Calculated properties

At the DFT (r2SCAN) level, Ce1 Tl1 Zn1 (P6_3/mmc) shows a resistivity × MFP, worst axis of 58.6 ×10⁻¹⁶ Ω m².

According to r²SCAN+rVV10, Pa1 Pt1 Rb1 Se3 (Cmcm) has a hole effective mass along the a axis of 0.58 m_0 and a c-axis hole effective mass of 3.2 m_0.

At the DFT (r2SCAN) level, O4 Pd1 Pu1 (P2_1/c) shows a volume per atom of 13.4 A^3/atom.

According to DFT (r2SCAN), Cu2 In1 Zr2 (Cmmm) has a Drude plasma energy ħΩ_p of 3.13 eV, an rms band velocity at the Fermi level of 3.59 ×10⁵ m/s, a bulk resistivity × electron mean free path of 19.6 ×10⁻¹⁶ Ω m², a minimum plasma energy ħω_p of 2.20 eV, a maximum plasma frequency of 3.90 eV and a ρλ along the most favorable axis of 12.3 ×10⁻¹⁶ Ω m².